DFT results

## LuInAl₂O₆ (lutetium indium aluminum oxide) (space group P3̄m1)
HISS results
electron band mass: 0.43 m₀

## HgZn2Te3 (space group C2)
PBEsol results
electron band mass: 0.20 m₀

## LiKSTe4 (space group I-4)
SCAN results
electron band mass: 0.51 m₀

## MgBeZn4Se6 (space group P3m1)
PBEsol results
electron band mass: 0.12 m₀

## ScBiSe₃ (scandium bismuth selenide) (space group P2₁/m)
TASK results
electron band mass: 0.68 m₀

## BaCaPF (space group P4/nmm)
PBEsol results
electron band mass: 1.16 m₀

## MgZn₃Te₃Se (space group Amm2)
LDA results
electron band mass: 0.08 m₀

## Ba₂MgSb₂ (barium magnesium antimonide) (space group Cmc2₁)
PBEsol results
electron band mass: 0.33 m₀